Calculated properties

HSE predicts that α-zinc diphosphide has an enthalpy of formation of -0.33 eV/atom. Measurements on ZnP2 (P43212) find a formation enthalpy of -101.7 kJ/mol (tetragonal, 298 K).
r²SCAN predicts that TiTa$_{2}$C$_{2}$ [C2/c] has an enthalpy of formation of -0.73 eV/atom.
r²SCAN gives SrRu$_{2}$O$_{6}$ [P-31m] an enthalpy of formation of -1.68 eV/atom.
r²SCAN+rVV10 gives Rb$_{3}$Ag$_{3}$Sb$_{2}$ [R-3m] an enthalpy of formation of -0.39 eV/atom.
r²SCAN predicts that Mn6Ni16P7 [Fm-3m] has an enthalpy of formation of -0.53 eV/atom.
r²SCAN gives Mg$_{2}$AgIn$_{8}$ [P4/mmm] an enthalpy of formation of -0.04 eV/atom.
HSE gives Sr$_{4}$V$_{4}$O$_{11}$ [C2/m] an enthalpy of formation of -2.85 eV/atom.
r²SCAN predicts that ZnIn2SnP4 [I-42m] has an enthalpy of formation of -0.32 eV/atom.
r²SCAN predicts that Sr$_{3}$P$_{14}$ [P2$_{1}$/c] has an enthalpy of formation of -0.57 eV/atom.
r²SCAN predicts that ScNbFe$_{4}$ [F-43m] has an enthalpy of formation of -0.10 eV/atom.
r²SCAN predicts that FeB-type manganese monoboride has an enthalpy of formation of -0.47 eV/atom. In the lab, it shows a formation enthalpy of -75.3 kJ/mol, or -0.39 eV/atom (orthorhombic, 298.15 K).
r²SCAN predicts that Hg$_{2}$SnSe$_{4}$ [I-4] has an enthalpy of formation of -0.33 eV/atom.
r²SCAN+rVV10 gives Al2AsP [P-4m2] an enthalpy of formation of -0.66 eV/atom.
r²SCAN gives Ba$_{3}$P$_{14}$ [P2$_{1}$/c] an enthalpy of formation of -0.63 eV/atom.
r²SCAN gives beta-germanium nitride [P6$_{3}$/m] an enthalpy of formation of -0.16 eV/atom. Experiment gives Ge3N4 (phase not stated) a formation enthalpy of -68.2 kJ/mol, or -0.101 eV/atom (298 K).
r²SCAN predicts that MnBe$_{3}$ [P4/mmm] has an enthalpy of formation of -0.11 eV/atom.